formula  symmetry  system  method  remark  result
corundum-type V₂O₃  #167  substitutional H impurity at the O site, sublattice concentration 1/24  r2SCAN+D3(BJ)  -  density of states within about 0.4 eV of the Fermi level 0.443 states/eV per atom; spin polarisation near the Fermi level 99.11 %; net spin moment of the cell 33 μB; largest spin moment on one atom 1.766 μB
Heusler AlRu₂Nb  -  substitutional Li impurity at the Nb site, sublattice concentration 1/8  OFR2  -  density of states within about 0.4 eV of the Fermi level 0.439 states/eV per atom
Zr6InAl  Pm-3  -  HISS  -  density of states within about 0.4 eV of the Fermi level 0.892 states/eV per atom
Hf₃Te  #1  substitutional P impurity at the Te site, sublattice concentration 1/8  GGA-PBEsol  -  density of states within about 0.4 eV of the Fermi level 0.684 states/eV per atom
Co₃FeY₂Si₄  #115  neutral Si vacancy (next to 2 Co, 2 Fe and 1 Si), 40-site supercell  r2SCAN+rVV10  doubtful  density of states within about 0.4 eV of the Fermi level 0.550 states/eV per atom; spin polarisation near the Fermi level 2.47 %; net spin moment of the cell 5.126 μB; largest spin moment on one atom 2.720 μB
ordered Sc₄.₅Al₁.₅N  #164  -  DFT-LDA  -  density of states within about 0.4 eV of the Fermi level 0.773 states/eV per atom
Al₆GaInCo₈  #69  -  r²SCAN  -  density of states within about 0.4 eV of the Fermi level 0.511 states/eV per atom; energy of mixing from Co4GaAl3 and Co4InAl3 in the Pmmm structure 9.510 meV/atom
Zr₂Si  #140  substitutional Re impurity at the Si site, 12.5% Re-doped  HSEsol  -  density of states within about 0.4 eV of the Fermi level 0.560 states/eV per atom
BaPdGeSi2  I4mm  neutral Pd vacancy, 45-atom cell  HSE  -  density of states within about 0.4 eV of the Fermi level 0.322 states/eV per atom
Pd3In7  Im-3m  As substituting for Pd, 1 in 12  optPBE-vdW  doubtful  density of states within about 0.4 eV of the Fermi level 0.273 states/eV per atom
ZnAg₅Mg  #123  neutral native Mg interstitial, 28-site supercell  r²SCAN  -  density of states within about 0.4 eV of the Fermi level 0.285 states/eV per atom
TiNiSi-type AlPdY  -  -  AM05  -  density of states within about 0.4 eV of the Fermi level 0.531 states/eV per atom